When Hf2VSe4Te2 [P3m1, No. 156] is calculated with rVV10, the energy of formation is -0.89 eV/atom. When AuCdCuZn [F-43m] is calculated with MS2, the energy of formation is -0.09 eV/atom. We ran HSE06 on Pt6In2N [Fm-3m, No. 225] and found that its energy of formation is -0.04 eV/atom. When La3Zn2Sn [P4/mmm] is calculated with r²SCAN, the energy of formation is -0.49 eV/atom. We ran PET-OMAD-S (machine-learned potential) on MoAgGa2 [P4/mmm] and found that its energy of formation is -0.02 eV/atom. We ran r²SCAN on KInCl4 [I41/a] and found that its energy of formation is -1.70 eV/atom. We ran PBEsol on Na4AuBr2Cl [P2/m, No. 10] and found that its energy of formation is -1.26 eV/atom. When Ca2Li2HfSe5 [C2/m, No. 12] is calculated with HSE06, the energy of formation is -1.71 eV/atom. When Na5H4Cl [Immm] is calculated with PBEsol, the energy of formation is -0.51 eV/atom. We ran PBEsol on PbWO3 [Pm-3m] and found that its energy of formation is -1.59 eV/atom. We ran PBEsol on BaSrCaTeO6 [Cm, No. 8] and found that its energy of formation is -2.46 eV/atom. We ran rev-vdW-DF2 on Hf3ZrGeSi [C2, No. 5] and found that its energy of formation is -0.75 eV/atom.